Simulation summary

Q: What does r2SCAN+rVV10 give for a Cl atom (bonded to 3 Cu of the surface; one of 3 alike) of reacted AsCl3 (split into As (on Cu) and 3 × Cl (on Cu)) on adsorbate-free Cu(111) (surface concentration Γ = 1.14 nm⁻²) (remark: other products may be lower)?
A: The shortest adsorbate–surface Cl–Cu distance is 2.35 Å, the d_max(Cl–Cu) to the surface is 2.36 Å and the perpendicular height above the outermost heavy atom of the adsorbate-free substrate is 1.9 Å.

Task: estimate the rev-vdW-DF2 result for the reaction CH3CH* → CH2CH* + H* on Mo(111) (remark: not checked against measurements).
Answer: ΔE_rxn (species adsorbed separately) -0.43 eV

Task: estimate the RPBE + Boltzmann transport result for hcp Ca.
Answer: ρph along the a axis at 673 K 16.1 μΩ·cm, phonon-limited electrical resistivity along c at 673 K 13.2 μΩ·cm and ρph,avg at 673 K (average over directions) 15.0 μΩ·cm

Q: What does r²SCAN give for the fluorine–carbon complex (F_C–C_Si) in 4H-SiC [P63mc, #186] (4H polytype, charge 0, Cs symmetry, local vibrational mode: the only one, mostly of atoms other than the defect's C and F, in a phonon gap) (remark: its lab check passed, but had no case like this)?
A: The harmonic wavenumber is 685 cm^-1 and the harmonic frequency with ¹³C substituted for ¹²C at the defect C atom is 684 cm^-1.

Task: estimate the r2SCAN-D4//ωB97X-D3(BJ) result for the gas-phase ion-pair formation e⁻ + Ru(iPrCp) → Ru⁺ + iPrCp⁻ + e⁻ (remark: not checked against measurements; an atom's spin-orbit lowering may be too small).
Answer: thermodynamic energy threshold E_thr at 0 K 9.00 eV

Q: What does LC-ωPBE give for a Si dangling bond with three Si back-bonds in the near-interface region of Si(001) covered by HfO2 (0.6 Å into the Si from interface 1, the upper (001) face of Si against HfO2, total charge 0, reaction: Si• + H2O → Si-OH + H) (remark: one path at one site in one model; the released atom ends up bonded, not free; an end point may not be fully relaxed; not checked against measurements)?
A: The formation energy of the initial state from the neutral dangling bond and gas-phase H2O is -0.07 eV and the relative energy of the final state (zero: separated neutral dangling bond and H2O gas molecule) is 0.35 eV.

Task: estimate the r2SCAN+rVV10//rev-vdW-DF2 result for the dissociation step *SiFCH3 → *CH3 + *SiF on the (0001) facet of Ru (remark: the same calculation in rev-vdW-DF2 missed its lab check).
Answer: intrinsic activation energy of the surface step, from the adsorbed reactant 0.21 eV

Task: estimate the r²SCAN result for an O atom (bonded to 1 In and 3 Zn; 2.98 Å from the defect) at an O vacancy (charge 0; the missing O was bonded to 1 In, 1 Ga and 2 Zn; nearest metals Zn at 1.5 Å, Ga at 1.7 Å, In at 1.9 Å, Zn at 2.6 Å and Zn at 3.6 Å) in a-InGaZnO (In:Ga:Zn = 2:1:2) (remark: such values missed their lab check; a learned potential made the glass).
Answer: C_Q(¹⁷O) 1.46 MHz and asymmetry ηQ of the quadrupole coupling tensor 0.51